Simulation summary

monoclinic HfO₂, Sc_{Hf}-Y_{Hf} associate, q = -1, S = 1/2, approximately C1 symmetry
functional: HSE06
remark: this charge is never the stable one
total hafnium spin population: -0.03 electrons
total oxygen spin population: 1.04 electrons
total scandium spin population: -0.01 electrons
total yttrium spin population: 0.00 electrons

α-cristobalite SiO₂(101) with OSiMe3 and OH coverages of 2.4 and 2.4 nm⁻², Hf atom (in a molecule with no bond to the surface; bonded to 4 N) of intact adsorbed Hf(NEtMe)4, surface coverage 0.61 nm⁻²
functional: HSE06 ΔSCF on r²SCAN+rVV10 geometries
remark: not checked against measurements; one of several forms of this termination; less sure for a transition metal in a compound
ΔBE(Hf 4f7/2) vs. Hf bonded to 4 N in Hf(NEtMe)4(g): -0.60 eV